DFT results

r²SCAN predicts that wurtzite Al₀.₇₅Sc₀.₂₅N co-doped with Mg (8.33% of cation sites) and Zr (8.33% of cation sites) (σ = 0, Al₂₈Sc₁₂Zr₄Mg₄N₄₈ SQS (one configuration), homogeneous P reversal, wurtzite → h-BN-like → inverted wurtzite) (remark: not checked against measurements) has a polarization reversal barrier of 63.5 meV per formula unit, an energy difference between the reversed and initial states at fixed dopant positions of 5.1 meV per formula unit and a ferroelectric polarization P_s along c, half of the total reversal 2P_s of 105.3 μC cm⁻². DFT-LDA gives polar orthorhombic Hf₀.₅Zr₀.₅O₂ (space group 29) with a cation-site Ce fraction of 12.5% ((111) film with ε_xx = ε_yy = 0% in the film plane, one Hf₁₄Zr₁₄Ce₄O₆₄ SQS supercell, homogeneous reversal via space group Pbcm, O atoms traversing the cation planes) (remark: not checked against measurements) a polarization reversal barrier of 152.6 meV per formula unit, an energy difference between the reversed and initial states at fixed dopant positions of 0.1 meV per formula unit and a ferroelectric polarization P_s along c, half of the total reversal 2P_s of 71.5 μC cm⁻². HSE06 on r²SCAN+rVV10 geometries gives non-centrosymmetric orthorhombic Pca21 ZrO₂ co-substituted with N on 3.12% of the anion positions and F on 3.12% of the anion positions (Zr₃₂O₆₀N₂F₂ cell at zero stress, most favorable ferroelectric switching path found without constraints in 32 formula units) (remark: not checked against measurements; its saddle is one of uniform reversal) a polarization reversal barrier of 43.7 meV per formula unit. r²SCAN+rVV10 predicts that polar orthorhombic Hf₀.₇₅Zr₀.₂₅O₂ (space group 29) with cation-site La at 6.25% and compensating O vacancies on 1.56% of the O sublattice (zero external stress, single Hf₂₃Zr₇La₂O₆₃ SQS cell, lowest-lying free (unconstrained) switching path found, 32-f.u. cell) (remark: not checked against measurements) has a polarization reversal barrier of 41.2 meV per formula unit. r²SCAN gives polar orthorhombic (Pca21) Hf0.5Zr0.5O2 with Ho on 6.25% of the cation sites and compensating vacancies on 1.56% of the O sites (stress-free, one quasi-random Hf15Zr15Ho2O63 cell, uniform polarization reversal through the tetragonal structure) (remark: not checked against measurements) a polarization reversal barrier of 47.7 meV per formula unit, an energy difference between the reversed and initial states at fixed dopant positions of 16.0 meV per formula unit and a ferroelectric polarization P_s along c, half of the total reversal 2P_s of 47.3 μC cm⁻². GGA-PBEsol predicts that wurtzite AlN co-doped with Mg (8.33% of cation sites) and Zr (8.33% of cation sites) ((0001) film, ε_xx = ε_yy = 0%, single SQS cell (Al₄₀Mg₄Zr₄N₄₈), lowest unconstrained switching pathway found, 48 f.u. switched) (remark: not checked against measurements) has a polarization reversal barrier of 80.7 meV per formula unit. DFT-LDA gives cation-deficient wurtzite ZnO with 4.17% of cation sites vacant to compensate Ti on 4.17% of cation sites (σ = 0, Zn₄₄Ti₂O₄₈ SQS (one configuration), homogeneous P reversal, wurtzite → h-BN-like → inverted wurtzite) (remark: not checked against measurements) a polarization reversal barrier of 81.5 meV per formula unit, an energy difference between the reversed and initial states at fixed dopant positions of 0.0 meV per formula unit and a ferroelectric polarization P_s along c, half of the total reversal 2P_s of 86.9 μC cm⁻². r²SCAN gives polar orthorhombic Hf₀.₅Zr₀.₅O₂ (space group 29) with cation-site Ca at 6.25% and compensating O vacancies on 3.12% of the O sublattice ((111)-oriented film at -2% epitaxial strain, biaxial, one Hf₁₅Zr₁₅Ca₂O₆₂ special quasirandom structure, uniform switching in which polar layers become spacers and vice versa) (remark: not checked against measurements) a polarization reversal barrier of 58.6 meV per formula unit, an energy difference between the reversed and initial states at fixed dopant positions of 51.9 meV per formula unit and a ferroelectric polarization P_s along c, half of the total reversal 2P_s of 46.9 μC cm⁻².